bütschliite K$_{2}$Ca(CO$_{3}$)$_{2}$ by r2SCAN meta-GGA → mean phonon frequency (K) 132 cm-1, mean phonon frequency (Ca) 236 cm-1, mean phonon frequency (C) 1001 cm-1, mean phonon frequency (O) 478 cm-1
Zr$_{5}$Sb$_{4}$ (P6$_{3}$/mcm) by r2SCAN meta-GGA → mean phonon frequency (Zr) 144 cm-1, mean phonon frequency (Sb) 133 cm-1
Rb$_{2}$Zn$_{3}$O$_{4}$ (C2/c) by r2SCAN meta-GGA → mean phonon frequency (Rb) 97 cm-1, mean phonon frequency (Zn) 184 cm-1, mean phonon frequency (O) 380 cm-1
Rb$_{2}$Si$_{4}$O$_{9}$ (P6$_{3}$/m) by r2SCAN meta-GGA → mean phonon frequency (Rb) 96 cm-1, mean phonon frequency (Si) 573 cm-1, mean phonon frequency (O) 532 cm-1
TiRuIrGa (F$\bar{4}$3m) by r2SCAN meta-GGA → mean phonon frequency 197 cm-1, Debye temperature of the mean phonon frequency 377 K, widest phonon gap 14 cm-1, zero point energy 36.6 meV/atom, isochoric specific heat at 298 K 0.224 J/(g K)
BaCa$_{2}$In$_{6}$O$_{12}$ (P$\bar{6}$) by r2SCAN meta-GGA → mean phonon frequency (Ba) 104 cm-1, mean phonon frequency (Ca) 225 cm-1, mean phonon frequency (In) 174 cm-1, mean phonon frequency (O) 396 cm-1
Cu$_{2}$ZnSiTe$_{2}$Se$_{2}$ (C2) by r2SCAN meta-GGA → mean phonon frequency (Cu) 125 cm-1, mean phonon frequency (Zn) 133 cm-1, mean phonon frequency (Si) 324 cm-1, mean phonon frequency (Te) 121 cm-1, mean phonon frequency (Se) 157 cm-1
Fe(SeO$_{4}$)F (P$\bar{1}$) by r2SCAN+U → mean phonon frequency (Fe) 252 cm-1, mean phonon frequency (Se) 340 cm-1, mean phonon frequency (O) 454 cm-1, mean phonon frequency (F) 300 cm-1